First-principles data

## CaLaPd (space group Cmcm, no. 63)
hybrid DFT (HSE06) results
lowest optical phonon frequency at Γ (imaginary shown as negative): 46.53 1/cm

## HfReSe$_2$Te$_2$ (space group P$\bar{6}$m2, no. 187)
rVV10 results
D(E) averaged from about 0.2 eV below to about 0.2 eV above E$_F$: 0.579 states/eV per atom